Calculated properties

| Formula | Space group | Method | V/N [Å^3/atom] |
|---|---|---|---|
| Tl2ZrSe3 | P21/m | hybrid DFT (HSE06) | 29 |
| Hf4Bi7Sb | I-42m, No. 121 | DFT-PBEsol | 26 |